Calculated properties

TeP2O6F2 (P-3), +0.5% biaxial strain in the (0001) plane | rVV10 | computed smallest direct gap 3.586 eV
Ti6Nb2VZn3 (Cmmm), +2.4% biaxial strain in the (001) plane | SOGGA11 | density of states within about 0.4 eV of the Fermi level 1.399 states/eV per atom | energy relative to the unstrained cell 5.893 meV/atom | mean in-plane stress, positive in tension 2.651 GPa
AuKCl₂ (P6₃/mmc) | MS0 | formation energy -1.15 eV/atom
GaVO$_{4}$ (gallium vanadate) (P2/c) | WC | computed smallest direct gap 1.480 eV
TiTaN$_{2}$ (P$\bar{6}$2m) | DFT (LDA) | formation energy -1.71 eV/atom
HfTiWSi6 (P2) | DFT-PBEsol | density of states within about 0.2 eV of the Fermi level 0.253 states/eV per atom | shear modulus (Hill average) 137.4 GPa | Young's modulus (Hill average) 326.7 GPa | Poisson's ratio (Hill average) 0.189 | longitudinal speed of sound in a polycrystal 6.905 km/s | transverse speed of sound in a polycrystal 4.277 km/s
BAl4PSb4 (R3m) | DFT-r2SCAN | lowest optical phonon at the zone centre (negative if imaginary) 41.57 cm⁻¹
SrZnSi2N4 (I-4) | DFT-r2SCAN | formation energy -1.03 eV/atom
VZrI$_{6}$ (P$\bar{3}$1m), under 4 GPa pressure | mBEEF (remark: not the ground state) | largest spin moment on one atom 2.542 μB
Mg2Ir3Sb (P-3m1) | DFT-r2SCAN | lattice constant a 4.434 Å | lattice constant c 5.416 Å | density 13.45 g/cm³ | mean distance to the nearest neighbour 2.676 Å
FrRbK2OI2 (I4mm) | DFT-PBEsol | computed band gap 1.30 eV
RuBaP (P4/nmm) | MACE-MPA-0 (machine-learned potential) | shear modulus (Hill average) 16.99 GPa | Young's modulus (Hill average) 43.84 GPa | elastic constant C11 117.3 GPa | elastic constant C12 40.94 GPa | elastic constant C13 9.41 GPa | elastic constant C33 32.57 GPa
hcp titanium, +1.2% biaxial strain parallel to (10$\bar{1}$0) | EAM (force field) | lowest optical phonon at the zone centre (negative if imaginary) 138.4 cm⁻¹
3C-SiC (F-43m), +0.5% biaxial strain in the (111) plane | CAM-B3LYP | computed smallest direct gap 9.093 eV | energy relative to the unstrained cell 0.921 meV/atom | mean in-plane stress, positive in tension 3.142 GPa [measured: unstrained SiC (cubic, F-43m): smallest direct gap = 6.0 eV (300 K)]
AgBa$_{2}$O$_{2}$F (R$\bar{3}$m) | optB86b-vdW | volume 22.3 Å³/atom
GaRbF$_{4}$ (P4/mmm) | PET-MAD-S 1.6 (machine-learned potential) | formation energy -3.02 eV/atom
MoTa$_{4}$ (R$\bar{3}$m) | DFT-HSE06 | volume 17.5 Å³/atom
IrInO4 (P21/c) | DFT-r2SCAN | formation energy -1.21 eV/atom
Sc3InO6 (R-3) | DFT-PBEsol | elastic constant C33 248.9 GPa | elastic constant C44 72.05 GPa | Poisson's ratio (Hill average) 0.319 | longitudinal speed of sound in a polycrystal 7.535 km/s | transverse speed of sound in a polycrystal 3.882 km/s | elastic Debye temperature 563.0 K
Ta3TiRh2 (P4mm) | DFT-r2SCAN | volume 16.3 Å³/atom
Al$_{2}$Cu$_{2}$SeS$_{3}$ (Pm) | DFT-PBEsol | longitudinal speed of sound in a polycrystal 2.669 km/s | transverse speed of sound in a polycrystal 1.496 km/s | elastic Debye temperature 174.2 K
ordered Cd$_{0.5}$Hg$_{0.5}$Se (Cm), +0.75% biaxial strain parallel to (001) | DFT-PBEsol | lowest optical phonon at the zone centre (negative if imaginary) 22.03 cm⁻¹
Sr$_{4}$As$_{2}$ClBr (P2/m), +1% biaxial strain parallel to (100) | rev-vdW-DF2 | energy relative to the unstrained cell 1.259 meV/atom | mean in-plane stress, positive in tension 0.623 GPa
Na4AuBr2Cl (P2/m) | DFT-PBEsol | hole mass (harmonic mean over directions) 0.736 m_e | shear modulus (Hill average) 11.41 GPa | Young's modulus (Hill average) 29.14 GPa | Poisson's ratio (Hill average) 0.277 | longitudinal speed of sound in a polycrystal 3.044 km/s
AcCsTeSe (R3m), -0.5% strain applied along the [11$\bar{2}$0] axis | MACE-MPA-0 (machine-learned potential) | volume 43.6 Å³/atom
GaBaSb (P3m1) | DFT-HSE06 | computed band gap 0.40 eV
K$_{2}$GeH$_{6}$ (P$\bar{3}$m1), with the lattice vectors of K$_{2}$SiH$_{6}$ | DFT-PBEsol (remark: doubtful) | static dielectric constant 7.9
HfTi3P2 (I4mm) | DFT-r2SCAN | lattice constant a 3.622 Å | lattice constant c 14.07 Å | density 6.907 g/cm³ | mean distance to the nearest neighbour 2.597 Å
Rh$_{6}$AlSi$_{4}$ (P$\bar{6}$m2) | DFT-PBEsol | bulk modulus 224 GPa
AlIn$_{5}$P$_{6}$ (P3m1) | M06 | computed band gap 1.94 eV
Pb$_{3}$S$_{2}$Se (C2/c), -2.4% biaxial strain parallel to (001) | PET-OMat-S (machine-learned potential) (remark: without LO-TO splitting) | highest zone-center phonon 208 cm-1
thortveitite-type scandium pyrogermanate | DFT-HSE06 | formation energy -2.67 eV/atom